Computed values

| Compound | System | Method | Remark | Reaction entropy ΔS$_{r}$ (298 K, 1 bar) [J/(mol K)] | ΔZPE of reaction [kJ/mol] |
|---|---|---|---|---|---|
| the gas-phase protolysis Ru(CH3)Cp(CO)2 + HBr → RuCpBr(CO)2 + CH4 | - | ωB97X-D3(BJ) | - | -4.4 | 7.2 |
| the gas-phase protolysis Mo((CH3)3CN)2(N(CH3)2)2 + HI → Mo((CH3)3CN)2(N(CH3)2)I + HN(CH3)2 | - | ωB97X-D3(BJ) | - | 17.2 | 18.0 |
| gas-phase proton-transfer reaction RuF5 + CH3CH2OH → Ru(CH3CH2O)F4 + HF | - | ωB97X-D3(BJ) | - | -21.6 | -6.5 |
| vapor-phase conversion of MoI$_{4}$ to Mo(N(CH$_{3}$)$_{2}$)I3 by protonolysis with HN(CH$_{3}$)$_{2}$ (byproduct HI) | - | ωB97X-D3(BJ) | - | 0.1 | -15.1 |
| reaction of AlH(CH$_{3}$)$_{2}$ with HBr to form Al(CH$_{3}$)$_{2}$Br and H$_{2}$ in the gas phase | - | ωB97X-D3(BJ) | - | -25.6 | -2.4 |
| the gas-phase ligand exchange WH2Cp2 + AlI3 → WHCp2I + AlHI2 | - | ωB97X-D3(BJ) | - | 9.8 | -0.9 |
| vapor-phase conversion of MoF$_{5}$ to Mo(CH$_{3}$CH(CH$_{3}$)O)F$_{4}$ by protonolysis with CH$_{3}$CH(CH$_{3}$)OH (byproduct HF) | - | ωB97X-D3(BJ) | - | -35.1 | -5.4 |
| gas-phase formation of NbHBr$_{4}$ and SiHBrCl$_{2}$ from NbBr$_{5}$ and SiH$_{2}$Cl$_{2}$ via ligand exchange | - | ωB97X-D3(BJ) | - | 17.8 | 0.4 |
| the gas-phase oxidative addition Ru(chd)(CO)2 + H2S → RuH(chd)(SH)(CO)2 | chd: 1,3-cyclohexadiene | ωB97X-D3(BJ) | a species has a lower, rearranged form; the path may end in a higher isomer of the product | -157.4 | 9.1 |
| gas-phase insertion TaH3Cp2 + SiF2 → TaH2(SiHF2)Cp2 | - | ωB97X-D3(BJ) | - | -177.1 | 11.2 |
| gas-phase protonolysis SiH$_{3}$N(CH$_{3}$)$_{2}$ + CH$_{3}$SH → SiH$_{2}$(N(CH$_{3}$)$_{2}$)(SCH$_{3}$) + H$_{2}$ | - | ωB97X-D3(BJ) | - | -44.2 | -10.6 |
| gas-phase protolysis Ti(N(CH3)2)2Cl2 + HI → Ti(N(CH3)2)Cl2I + HN(CH3)2 | - | ωB97X-D3(BJ) | - | 23.8 | 15.6 |
| reaction of Ta(OH)$_{3}$Br$_{2}$ with H$_{2}$O to form Ta(OH)$_{4}$Br and HBr in the gas phase | - | ωB97X-D3(BJ) | - | -8.5 | -7.8 |
| the gas-phase protolysis TaI5 + HBr → TaBrI4 + HI | - | ωB97X-D3(BJ) | - | 7.6 | -1.3 |
| reaction of Ta(CH$_{3}$)$_{3}$Cl$_{2}$ with CH$_{3}$CH$_{2}$OH to form Ta(CH$_{3}$CH$_{2}$O)(CH$_{3}$)$_{2}$Cl$_{2}$ and CH$_{4}$ in the gas phase | - | ωB97X-D3(BJ) | - | -23.3 | 2.2 |
| the gas-phase oxidative addition IrH(PF3)3 + Si2H6 → IrH(SiH3)2(PF3)3 | - | ωB97X-D3(BJ) | - | -196.2 | 13.1 |